At the SCAN level, a neutral missing Os atom in Ba2H6Os in Fm-3m, no. 225 (36-atom cell) shows a total magnetic moment per cell of 2 Bohr magnetons and a maximum site-projected spin moment of 0.553 Bohr magnetons.

At the TM level, AuPtTi(100) in P4/nmm, no. 129 (10.1 Å film) shows a DOS within ~0.2 eV of EF of 0.767 states/eV per atom.

At the HISS level, a sheet of SrHI in P4/nmm (2 layers) shows an ionization potential (IP) of 7.39 eV.

At the HSE06 level, half-Heusler RhSbTh(110) (9.4 Å film) shows a calculated direct gap Eg,dir of 0.791 eV.

At the LDA level, AlAs2In(11-20) in P3m1, no. 156 (8.3 Å film) shows an ionization potential (IP) of 5.39 eV.

According to r²SCAN+SOC, Ti5Rh3 in Im-3m has a DOS within ~0.4 eV of EF of 1.044 states/eV per atom.

According to BLYP, a neutral missing In atom in In3Ir2Mg3Rh in P-62m, no. 189 (27-atom cell, from the pure elements) (remark: doubtful: it includes the strain energy of another functional's geometry) has a formation energy of 0.62 eV.

At the v2-sregTM level, delta-Al3Ni2 in P-3m1 shows a DOS within ~0.4 eV of EF of 0.289 states/eV per atom.

At the r2SCAN level, AlGa5Ni8Pd2 in I4/mmm, no. 139 shows a ρ_calc of 9.092 g/cm³, a mean NN distance of 2.491 Å, a unit cell dimension a of 5.386 Å, a lattice parameter c of 13.32 Å, a mean nearest-neighbour (NN) distance of aluminum for a coordination number of 12 of 2.535 Å and a mean nearest-neighbour (NN) distance of gallium for a coordination number of 12 of 2.575 Å.

According to HSE12s, RhPt3 in I4/mmm has a DOS within ~0.2 eV of EF of 1.308 states/eV per atom and a mean Fermi velocity ⟨vF⟩ of 3.911 10⁵ m/s.

According to v2-sregTM, B2 AlCo in Pm-3m, no. 221 has a DOS within ~0.4 eV of EF of 0.480 states/eV per atom.

According to vdW-DF3-opt1, S3Sc2(010) in Fddd, no. 70 (10.3 Å film) has an ionization potential (IP) of 5.79 eV.

At the LDA level, the (100) surface of Ag2Cu3 in P4/mmm (6.9 Å film) shows a work function of 4.65 eV.

According to BEEF-vdW, Al5Co4Pd(110) in P4/mmm, no. 123 (7.9 Å film) has a DOS within ~0.2 eV of EF of 0.742 states/eV per atom.

According to LDA, the (010) surface of Ba2CuZn in Amm2 (14.0 Å film) (remark: doubtful: it includes the strain energy of another functional's geometry) has a surface energy γ of 0.84 J m-2.

At the vdW-DF2 level, Li substituting for Si in Hf3Si2 in P4/mbm (1 in 12) shows a substitution energy of 2.08 eV.

According to r²SCAN+D3(BJ), Ir substituting for Sr in infinite-layer SrCuO2 in P4/mmm (1 in 8) has a DOS within ~0.4 eV of EF of 0.157 states/eV per atom.

According to WC, a neutral Cu interstitial in KBaVF6 in P3m1 (27-atom cell) has a total magnetic moment per cell of 7 Bohr magnetons and a maximum site-projected spin moment of 2.234 Bohr magnetons.

At the HSE06 level, a (001) film of Y2O3 (about 13 Å thick, with Lu for the outermost Y) shows a calculated Eg of 4.03 eV.

At the HSE06 level, O4S3Y4 in Amm2, no. 38 shows a calculated Eg of 3.15 eV.

According to PBEsol, the (001) surface of CsLiCu2Br4 in I222 (13.5 Å film) has a surface energy γ of 0.08 J m-2.

At the SevenNet-l3i5 (machine-learned potential) level, the (11-20) surface of W2MoSiC4 in P3m1 (6.2 Å film) (remark: doubtful: the cells may differ in a second way, such as a distortion that only some of them made, so their differences needn't come from the stated change) shows a surface energy γ of 1.62 J m-2.

At the PBEsol+D3(BJ) level, As5Ga6P(010) in Cm, no. 8 (6.0 Å film) shows an ionization potential (IP) of 5.15 eV.

According to PET-MAD-S 1.6 (machine-learned potential), Ru7Ta6 in R-3m, no. 166 (remark: without LO-TO splitting) has a highest Γ-point phonon frequency of 327 cm⁻¹.

According to HSE06, the (110) surface of In3Ga2Sn2 in C2/m (9.1 Å film) has a DOS within ~0.2 eV of EF of 0.329 states/eV per atom.

At the r2SCAN level, BaScSi(100) in P4/nmm, no. 129 (9.5 Å film) shows a work function of 2.83 eV.

According to HSE06, BiO4Y in I41/amd, no. 141 has an E_f of -1.90 eV/atom.

At the r2SCAN level, Al(001) in P4132, no. 213 (10.4 Å film) shows a DOS within ~0.2 eV of EF of 0.399 states/eV per atom.

At the BEEF-vdW level, AlPt5(010) in Cmmm, no. 65 (17.5 Å film) shows a DOS within ~0.2 eV of EF of 0.854 states/eV per atom.

At the HSE12s level, a sheet of Nb3TeI7 in P3m1 (1 layer) (remark: doubtful) shows an ionization potential (IP) of 5.25 eV.

According to LDA, a neutral F interstitial in TlIrCrO6 in P312 (27-atom cell) has a DOS within ~0.4 eV of EF of 0.623 states/eV per atom, a spin polarisation of the electronic states near the Fermi level of 15.73 %, a total magnetic moment per cell of 2.062 Bohr magnetons and a maximum site-projected spin moment of 0.944 Bohr magnetons.

According to HISS, Al4Cu5(110) in I4/mmm, no. 139 (5.6 Å film) (remark: doubtful: the k-mesh, or the interpolation on it, may be too coarse) has a work function of 4.34 eV.